Crystal	Symmetry	System	Theory	Remark	Result
beta-Ga2O3	C2/m	Sn on Ga's site next to a vacancy of O, charge +1, on the O site with 3 Ga at 1.84 to 1.94 Å and the Ga site with 4 O at 1.84 to 1.87 Å	r²SCAN	such values missed their lab check, which had only other elements	initial-state EB(defective) − EB(pristine) for Ga 2p, averaged over 2 atoms 2.6 Å from the defect center 0.89 eV; ΔEB(Ga 2p) w.r.t. perfect bulk (initial-state approx., 1 atom, 3.3 Å from defect center) 0.30 eV
wurtzite gallium(III) nitride	P63mc, #186	P-N pair (P_{N}–N_{i}), net charge +1 e	r²SCAN	such values missed their lab check, which had only other elements	ΔEB(Ga 2p) w.r.t. perfect bulk (initial-state approx., 1 atom, 1.1 Å from defect center) 1.11 eV; ΔEB(Ga 2p) w.r.t. perfect bulk (initial-state approx., 1 atom, 2.9 Å from defect center) 0.18 eV; ΔEB(Ga 2p) w.r.t. perfect bulk (initial-state approx., 1 atom, 3.0 Å from defect center) 0.80 eV; ΔEB(Ga 2p) w.r.t. perfect bulk (initial-state approx., 1 atom, 3.2 Å from defect center) 0.65 eV; initial-state ΔBE(Ga 2p) w.r.t. perfect crystal (one atom at r = 3.3 Å from defect center, 3rd highest value of 3 site types at this r) 0.30 eV; Ga 2p BE(defective) − BE(pristine), initial state only, single atom, 2nd highest value of 3 kinds of site at 3.3 Å from the defect centre 0.37 eV